Computed values

Formula; Space group; System; Method; Remark; Result
Zn2AsN3; Cmc2_1; -; the Wannier-Mott model (on r²SCAN's masses and permittivity); by the Wannier-Mott model; computed electron–hole binding energy counted in the optical gap E_opt 0.06 eV
GeSb4Te6I2; C222_1; -; an independent-particle absorption spectrum (r²SCAN, shifted to HSE06's gap); -; "IPA birefringence Δn(0) in the static limit 0.700; variation of the optical absorption onset with polarisation 0.53 eV; static refractive index in the independent-particle approximation 4.63; ε∞ (IPA) 21.42; photovoltaic efficiency limit for an absorber thickness of 50 nm 11.6 %; computed absorption onset relative to the band gap 0.14 eV"
HgGeF6; R-3; -; r2SCAN; -; "density 6.00 g/cm3; E_hull (compound itself excluded from the hull) -90 meV/atom; atomisation energy per atom 3.48 eV per atom"
NaCuSi; Pnma; (111) surface; r2SCAN; -; γ_surf 0.6 J/m2